First-principles data

When an ordered monolayer of the thiol C10H5F17S (R-SH → RS* + ½ H2, R = 1H,1H,2H,2H-perfluorodecyl) on clean Ir(111) is calculated with rev-vdW-DF2 (remark: not checked against measurements; a thicker slab probably binds a little more strongly; a small difference, which magnifies errors), the differential reaction energy per molecule from 2.24 to 2.62 molecules/nm² (negative = favorable) is -2.8 eV and the differential reaction energy per molecule from 2.62 to 3.14 molecules/nm² (negative = favorable) is -2.1 eV.
When an ordered monolayer of the phosphonic acid C8H19O3P (R-PO(OH)2 → RPO3H* + H*, R = octyl, H* on a surface anion) on clean β-Ga₂O₃(010) slab is calculated with rev-vdW-DF2 (remark: not checked against measurements; the uncoated surface has a lower, rebuilt form; a small difference, which magnifies errors; at one density or more, protons moved, so the layer isn't quite the equation's product; at one density or more, includes a rearrangement of the surface), the differential reaction energy per molecule from 1.46 to 2.91 molecules/nm² (negative = favorable) is -3.6 eV and the differential reaction energy per molecule from 2.91 to 4.37 molecules/nm² (negative = favorable) is -2.7 eV.
We ran BEEF-vdW on rev-vdW-DF2 geometries on an ordered monolayer of the alcohol C12H26O (R-OH → RO* + H*, R = dodecyl, H* on a surface anion) on bare tetragonal SrTiO3(001), TiO2-ended (remark: not checked against measurements; a small difference, which magnifies errors; at one density or more, protons moved, so the layer isn't quite the equation's product) and found that its differential reaction energy per molecule from 3.30 to 4.95 molecules/nm² (negative = favorable) is -1.4 eV.
We ran optB88-vdW on rev-vdW-DF2 geometries on an ordered monolayer of C6H6O (R-OH → RO* + H*, R = phenyl, H* on a surface anion) on bare (101̄0) surface of AlN (remark: not checked against measurements; a small difference, which magnifies errors) and found that its differential reaction energy per molecule from 2.59 to 3.24 molecules/nm² (negative = favorable) is -4.2 eV and its differential reaction energy per molecule from 3.24 to 4.32 molecules/nm² (negative = favorable) is -2.5 eV.
When an ordered monolayer of the phosphonic acid C7H9O3P (R-PO(OH)2 → RPO3H* + ½ H2, R = benzyl) on clean Pt(111) is calculated with rev-vdW-DF2 (remark: not checked against measurements; a small difference, which magnifies errors), the differential reaction energy per molecule from 4.28 to 5.00 molecules/nm² (negative = favorable) is 0.2 eV.
We ran rev-vdW-DF2 on an ordered monolayer of the phosphonic acid C4H11O3P (R-PO(OH)2 → RPO3H* + H*, R = butyl, H* on a surface anion) on bare rutile TiO2(110) (remark: not checked against measurements; sensitive to the slab's thickness; a small difference, which magnifies errors; at one density or more, protons moved, so the layer isn't quite the equation's product) and found that its differential reaction energy per molecule from 2.61 to 3.49 molecules/nm² (negative = favorable) is -1.8 eV.
When an ordered monolayer of the thiol C11H24OS (R-SH → RS* + H*, R = 11-hydroxyundecyl, H* on a surface anion) on bare rutile SnO2(110) is calculated with BEEF-vdW on rev-vdW-DF2 geometries (remark: not checked against measurements; sensitive to the slab's thickness; a small difference, which magnifies errors), the differential reaction energy per molecule from 2.33 to 3.11 molecules/nm² (negative = favorable) is -1.5 eV and the differential reaction energy per molecule from 3.11 to 4.66 molecules/nm² (negative = favorable) is -0.6 eV.
When an ordered monolayer of the phosphonic acid C18H39O3P (R-PO(OH)2 → RPO3H* + ½ H2, R = octadecyl) on bare Ta(110) is calculated with r2SCAN+rVV10 on rev-vdW-DF2 geometries (remark: not checked against measurements; a small difference, which magnifies errors), the differential reaction energy per molecule from 4.35 to 5.21 molecules/nm² (negative = favorable) is -5.1 eV.
When an ordered monolayer of the phosphonic acid C18H39O3P (R-PO(OH)2 → RPO3H* + ½ H2, R = octadecyl) on bare θ-TaN(0001), ending in Ta is calculated with r2SCAN+rVV10 on rev-vdW-DF2 geometries (remark: not checked against measurements; the uncoated surface has a lower, rebuilt form; a small difference, which magnifies errors; at one density or more, a head's P has sunk onto the metal, so it's no plain phosphonate; at one density or more, a packing that reacted further is lower, so the layer may not last; at one density or more, a proton has passed between the heads, so the equation gives their average form), the differential reaction energy per molecule from 3.36 to 3.84 molecules/nm² (negative = favorable) is -7.5 eV and the differential reaction energy per molecule from 3.84 to 4.48 molecules/nm² (negative = favorable) is -4.1 eV.
We ran BEEF-vdW on rev-vdW-DF2 geometries on an ordered monolayer of the silanetriol C10H7F17O3Si (O-H* + R-Si(OH)3 → O-Si(OH)2R* + H2O, R = 1H,1H,2H,2H-perfluorodecyl) on 4H-SiC(0001) slab whose top Si atoms each carry one OH (remark: not checked against measurements; on the hexagonally stacked one of this polytype's two terraces; the silanes aren't cross-linked; a small difference, which magnifies errors; at one density or more, the reference surface relaxed to a lower form) and found that its differential reaction energy per molecule from 2.44 to 3.05 molecules/nm² (negative = favorable) is -0.8 eV and its differential reaction energy per molecule from 3.05 to 3.49 molecules/nm² (negative = favorable) is 0.2 eV.
When an ordered monolayer of the aminosilane C14H16F17NSi (O-H* + R-SiMe2(NMe2) → O-SiMe2R* + HNMe2, R = 1H,1H,2H,2H-perfluorodecyl) on hydroxylated wurtzite ZnO(0001), with 5.6 bridging OH per nm² is calculated with BEEF-vdW on rev-vdW-DF2 geometries (remark: not checked against measurements; the polar slab has an unscreened field; a small difference, which magnifies errors), the differential reaction energy per molecule from 2.22 to 2.77 molecules/nm² (negative = favorable) is -2.0 eV.
We ran optB88-vdW on rev-vdW-DF2 geometries on an ordered monolayer of the phosphonic acid C18H39O3P (R-PO(OH)2 → RPO3H* + ½ H2, R = octadecyl) on bare (110) surface of RuAl (remark: not checked against measurements; r2SCAN+rVV10's magnetism here may be an artefact; a small difference, which magnifies errors) and found that its differential reaction energy per molecule from 3.19 to 3.99 molecules/nm² (negative = favorable) is -3.7 eV.
We ran BEEF-vdW on rev-vdW-DF2 geometries on an ordered monolayer of the carboxylic acid C12H24O2 (R-COOH → RCOO* + ½ H2, R = undecyl) on clean Ag(111) (remark: not checked against measurements; a small difference, which magnifies errors) and found that its differential reaction energy per molecule from 3.97 to 4.63 molecules/nm² (negative = favorable) is -1.4 eV and its differential reaction energy per molecule from 4.63 to 5.56 molecules/nm² (negative = favorable) is 0.3 eV.
When an ordered monolayer of the carboxylic acid C7HF5O2 (R-COOH → RCOO* + ½ H2, R = pentafluorophenyl) on clean Cu(100) is calculated with BEEF-vdW on rev-vdW-DF2 geometries (remark: not checked against measurements; a small difference, which magnifies errors), the differential reaction energy per molecule from 2.63 to 3.16 molecules/nm² (negative = favorable) is -1.2 eV and the differential reaction energy per molecule from 3.16 to 3.94 molecules/nm² (negative = favorable) is -1.5 eV.
When an ordered monolayer of the phosphonic acid C6H2F5O3P (R-PO(OH)2 → RPO3H* + ½ H2, R = pentafluorophenyl) on clean Au(111) is calculated with optB88-vdW on rev-vdW-DF2 geometries (remark: not checked against measurements; without the herringbone reconstruction; a small difference, which magnifies errors), the differential reaction energy per molecule from 2.75 to 3.43 molecules/nm² (negative = favorable) is -1.8 eV and the differential reaction energy per molecule from 3.43 to 3.92 molecules/nm² (negative = favorable) is -1.6 eV.
We ran rev-vdW-DF2 on an ordered monolayer of the phosphonic acid C11H25O3P (R-PO(OH)2 → RPO3H* + ½ H2, R = undecyl) on clean Al(111) (remark: not checked against measurements; a thicker slab binds a little more weakly; a small difference, which magnifies errors) and found that its differential reaction energy per molecule from 3.63 to 4.15 molecules/nm² (negative = favorable) is -3.4 eV and its differential reaction energy per molecule from 4.15 to 4.84 molecules/nm² (negative = favorable) is -2.8 eV.